[DFT-r2SCAN] As2InPd7Sb2 [I4/mmm]: Pd 4d PDOS per atom integrated over occupied states = 9.3, centre of gravity of the occupied Pd 4d states with respect to the Fermi energy = -3.21 eV, In 5s PDOS per atom integrated over occupied states = 1.2, centre of gravity of the occupied In 5s states with respect to the Fermi energy = -5.89 eV, In 5p PDOS per atom integrated over occupied states = 2.0, centre of gravity of the occupied In 5p states with respect to the Fermi energy = -3.70 eV
[DFT-r2SCAN] YScPd2Bi2 [Pm]: ΔEf = -0.97 eV per atom
[r2SCAN+rVV10 shifted to the HSE06 gap] C6H6N4O4 [P-1]: static index of refraction (electronic only) = 2.10, electronic dielectric constant = 4.40, n(589 nm) = 2.39, optical birefringence (λ → ∞) = 1.035, refractive-index anisotropy at 589 nm = 1.535, direct optical absorption onset E_onset at 1 μm⁻¹ = 2.38 eV
[DFT-r2SCAN] BaNiAl4 [Pmma]: magnitude of the Ni quadrupole coupling constant = 5.20 MHz, max. NQR freq. (Ni) = 2.73 MHz